First-principles data

When the reaction SiH3Cl(g) → SiH3* + Cl* (dissociative adsorption) at neighbouring atoms of two dimers in one row (bare Si and bare Si) on otherwise hydrogen-terminated Si(001) 2x1 surface (lateral cell area of 2.36 nm²) is calculated with HSE06-D3(BJ)//r2SCAN+rVV10 (remark: r2SCAN+rVV10 missed its lab check on barriers), the activation barrier (from the adsorbed state) is 0.15 eV, the transition-state energy (relative to the separated reactants) is -0.30 eV, the reverse barrier is 2.41 eV and the overall barrier (largest rise from any state to a later one) is 0.15 eV. We ran rev-vdW-DF2//r2SCAN+rVV10 on the reaction O-H* + SiPh(OMe)3 → O-Si(OMe)3* + C6H6 (first ligand exchange) on amorphous SiO2 with 4.1 OH/nm² (lateral cell area of 1.45 nm²) (remark: r2SCAN+rVV10 missed its lab check on barriers; one patch of a glass that a learned potential made) and found that its activation barrier (from the adsorbed state) is 1.64 eV, its transition-state energy (relative to the separated reactants) is 0.27 eV, its reverse barrier (from the adsorbed products) is 2.27 eV and its overall barrier (largest rise from any state to a later one, desorption included) is 1.64 eV.